Calculations on orthorhombic B4P2AsSb in No. 38 with GFN1-xTB (tight binding) (remark: without LO-TO splitting) yield a highest optical phonon frequency at Γ of 757 1/cm.
Calculations on Mg2Zn2S3Te in Amm2 with DFT-HSE06 yield a heat of formation of -1.10 eV per atom.